Computed values

Si (top layer: 40 nm, P 5×10²⁰ cm⁻³, substrate: B 1×10¹⁸ cm⁻³, anneal: 0.001 s at 1210 °C) was studied in r2SCAN solubility by mass action in a pair-diffusion simulation, where its active dopant at the surface equals 29.3 10¹⁹ cm⁻³.

31 nm of Ge with 3.2×10²⁰ cm⁻³ Ga on 1×10¹⁷ cm⁻³ P, after 0.03 s at 800 °C was studied in r2SCAN solubilities by mass action, with pair-diffusion equations, where its active dopant at the surface equals 31.9 10¹⁹ cm⁻³.

the junction formed from 33 nm of Si containing 3×10²⁰ As atoms/cm³ over 5×10¹⁸ B atoms/cm³ by a drive-in of 0.0056 s at 1250 °C with the interstitial density multiplied by 5 was studied in r2SCAN solubility by mass action in a pair-diffusion simulation, where its active dopant at the surface equals 22.2 10¹⁹ cm⁻³.